First-principles data

crystal & symmetry & functional & result \\
\hline
rhombohedral Al$_2$SbP & R-3m & PET-OMAD-S (machine-learned potential) & elastic stiffness constant C$_{44}$ 43.60 GPa; Poisson's ratio from the Hill-averaged bulk and shear moduli 0.309; longitudinal wave speed c$_L$ in a polycrystal 5.309 km/s; polycrystalline shear wave velocity 2.791 km/s; elastic-constant Debye temperature T$_D$ 347.3 K \\
hexagonal NbGa$_2$ & P6/mmm & r2SCAN & D(E) averaged from about 0.2 eV below to about 0.2 eV above E$_F$ 0.500 states/eV per atom; average electron speed at the Fermi level 4.643 10⁵ m/s \\